Task: estimate the r2SCAN+D4 result for Al₂SeSCl₂ (Pm, no. 6) (uniaxial strain ∥ [010]: -1.2%).
Answer: hole effective mass mh* harmonically averaged over directions 0.795 m₀ and median of the energy distribution of optical transitions 8.106 eV

Q: What does PBEsol give for NaFeClBr3 (P1) (on the lattice of AgFeClBr3) (remark: doubtful)?
A: The hole effective mass mh* harmonically averaged over directions is 2.310 m₀.

Q: What does r2SCAN+D3(BJ) give for WSSe (Pm)?
A: The hole effective mass mh* harmonically averaged over directions is 0.732 m₀.

Task: estimate the optB88-vdW result for anatase TiO2 (I41/amd).
Answer: hole effective mass mh* harmonically averaged over directions 1.466 m₀
Experiment gives it a hole mass of 0.8 m_e (anatase, 298 K).

Q: What does rev-vdW-DF2 give for AgGaP2Se6 (P-31c) (remark: doubtful)?
A: The hole effective mass mh* harmonically averaged over directions is 1.000 m₀.

Task: estimate the TM result for PbCd₄Se₅ (Imm2, no. 44) (uniaxial strain ∥ [001]: -3%) (remark: doubtful).
Answer: hole effective mass mh* harmonically averaged over directions 3.118 m₀

Q: What does mBEEF give for TeO₂ (C2/c, no. 15) (+4.5% shear, axes [100] and [010])?
A: The hole effective mass mh* harmonically averaged over directions is 1.129 m₀.

Q: What does r2SCAN give for Be3N2 (P63/mmc)?
A: The hole effective mass mh* harmonically averaged over directions is 0.775 m₀.

Q: What does PBEsol give for MgAg₂SiSSe₃ (Cm, no. 8) (remark: doubtful)?
A: The hole effective mass mh* harmonically averaged over directions is 0.727 m₀.

Task: estimate the AK13 result for ordered Mg₀.₂Hg₀.₄Zn₀.₄Te (C222₁, no. 20).
Answer: hole effective mass mh* harmonically averaged over directions 0.328 m₀

Task: estimate the AM05 result for ordered Mg₁.₅Zn₀.₅PbS₂Se (P1, no. 1) (lattice parameters set to Mg₃ZnCd₂S₄Se₂ values).
Answer: hole effective mass mh* harmonically averaged over directions 0.922 m₀

Task: estimate the r2SCAN+rVV10 result for GeSb₄S₇ (P-3m1, no. 164) (biaxially strained by +0.75% in the (0001) plane) (remark: doubtful).
Answer: hole effective mass mh* harmonically averaged over directions 0.396 m₀

Q: What does r2SCAN give for MgTiN₂ (R-3m, no. 166)?
A: The hole effective mass mh* harmonically averaged over directions is 0.405 m₀, the G_VRH is 170.0 GPa, the E_VRH is 404.5 GPa, the second-order elastic constant C11 is 499.8 GPa and the second-order elastic constant C12 is 107.0 GPa.

Task: estimate the PBEsol result for SnSe (I4/m) (-0.8% biaxial strain in the (001) plane).
Answer: hole effective mass mh* harmonically averaged over directions 0.214 m₀, strain energy Es 0.430 meV atom⁻¹ and mean biaxial stress (tension positive) -0.252 GPa
Measurements on unstrained SnSe (orthorhombic, Pnma) find a hole mass of 0.15 m_e (density-of-states).

Q: What does revTPSS give for Mn2SeTe (Cm)?
A: The hole effective mass mh* harmonically averaged over directions is 0.786 m₀ and the largest local spin magnetic moment μ_spin is 4.295 Bohr magnetons.

Q: What does vdW-DF give for ordered Ba₀.₈Ca₀.₂Te (R-3m, no. 166)?
A: The hole effective mass mh* harmonically averaged over directions is 0.450 m₀.

Q: What does GFN1-xTB (tight binding) give for GeSi₅ (P-3m1, no. 164)?
A: The hole effective mass mh* harmonically averaged over directions is 0.236 m₀.

Task: estimate the r2SCAN result for Te₂SeSO₈ (Cm, no. 8) (uniaxial strain ∥ [010]: -0.5%).
Answer: hole effective mass mh* harmonically averaged over directions 3.514 m₀, strain energy Es 0.332 meV atom⁻¹ and σ_uniaxial (tensile > 0) -1.167 GPa

Task: estimate the rVV10 result for CH₆N₄O₄ (P2₁/c, no. 14) (pressurized to 6 GPa) (remark: doubtful).
Answer: hole effective mass mh* harmonically averaged over directions 2.262 m₀

Q: What does PBEsol give for GdVO4 (I41/amd) (remark: doubtful)?
A: The hole effective mass mh* harmonically averaged over directions is 5.366 m₀.

Q: What does r2SCAN give for ordered In₀.₆Al₀.₄P₀.₆As₀.₄ (R3m, no. 160) (pressurized to 2 GPa)?
A: The hole effective mass mh* harmonically averaged over directions is 0.241 m₀.

Task: estimate the TASK result for C₂₀H₁₀F₈O₄ (P-1, no. 2) (remark: doubtful).
Answer: hole effective mass mh* harmonically averaged over directions 3.005 m₀

Task: estimate the r2SCAN result for Pb₂BiTaO₆ (Pmm2, no. 25) (remark: doubtful).
Answer: hole effective mass mh* harmonically averaged over directions 1.498 m₀

Task: estimate the PBEsol result for LaGeNbO₆ (P-31c, no. 163) (remark: doubtful).
Answer: hole effective mass mh* harmonically averaged over directions 2.163 m₀